{"formula": "monoclinic hafnium(IV) oxide", "sg": "P2₁/c", "case": "defect pair of an Y substitutional on Hf and a Lu substitutional on Hf (Y_Hf–Lu_Hf)", "xc": "HSE06", "net spin magnetic moment m_s at defect charge 0 [μ_B]": 0, "net spin magnetic moment m_s at defect charge -2 [μ_B]": 0}
{"formula": "zinc-blende gallium monoarsenide", "sg": "F-43m", "case": "defect pair of a Se substitutional on As and a N substitutional on As (Se_As–N_As)", "xc": "HSE06", "remark": "the host may rearrange around N_As–Se_As(-1)", "net spin magnetic moment m_s at defect charge -1 [μ_B]": 0}
{"formula": "wurtzite aluminium nitride", "case": "defect pair of a Ti substitutional on Al and a Li substitutional on Al (Ti_Al–Li_Al)", "xc": "HSE06", "net spin magnetic moment m_s at defect charge 0 [μ_B]": 1, "net spin magnetic moment m_s at defect charge -1 [μ_B]": 0, "net spin magnetic moment m_s at defect charge -2 [μ_B]": 1}
{"formula": "alpha-quartz silicon(IV) oxide", "sg": "P3₂21", "case": "defect pair of a C substitutional on O and a C substitutional on O (C_O–C_O)", "xc": "HSE06", "remark": "C_O–C_O(-4) may not be converged", "net spin magnetic moment m_s at defect charge -4 [μ_B]": 0}